First-principles data

r2SCAN+U+rVV10 run on Cl2FTi in P42/mmc finished: E_f = -2.50 eV per atom
r2SCAN+rVV10 run on Br2Mn3Se2 in Imma finished: largest atomic magnetic moment = 4.39 μB, net magnetization = 0.34 T, FM stabilisation energy against the most favourable competing order = -87.2 meV per magnetic atom
PBE run on calcite-type BInO3 in R-3c finished: computed bandgap = 2.64 eV; vs measured: band gap = 5.3 eV (calcite type, powder)
r2SCAN run on Ag2AsCuS4 in Pmn21 (remark: the crystal is unstable) finished: energy released on O2 uptake = 4.57 eV per molecule
r2SCAN run on hexagonal BiPO4 in P3121 finished: E_f = -2.08 eV per atom; vs measured: BiPO4 (monoclinic, P21/c): formation enthalpy = -1173 kJ/mol, or -2.026 eV/atom
RPBE run on tantalum tungsten platinum selenide Ta11W3Pt2Se2 in P4mm, compare: mixture finished: bandgap computed using the RPBE functional = 0.00 eV
r2SCAN run on manganese nickel silicide MnNiSi in P-62m finished: atomic volume = 12.1 Å^3/atom
r2SCAN+D4 run on C4Cl6N2 in C2/m finished: net spin moment = 0.00 μB/atom
r2SCAN+U run on thallium manganese oxide TlMn3O6 in C2/m finished: ρ_calc = 5.62 g/cm3
r2SCAN run on intermetallic HfIrPt2 in P4/mmm finished: net spin moment = 0.00 μB/atom
r2SCAN run on CoPt2Se4 in C2/m finished: atomic volume = 19.1 Å^3/atom
PBE force theorem, Monte Carlo run on MnFeAs in P-62m, transition: Curie finished: Curie temperature TC from force-theorem exchange parameters = 818 K